First-principles data

When trigonal Y3BiP2 [P-3m1] is calculated with r2SCAN+rVV10, the mean Bader charge (Y) is 1.79 e, the mean Bader charge (Bi) is -1.52 e and the mean Bader charge (P) is -1.92 e.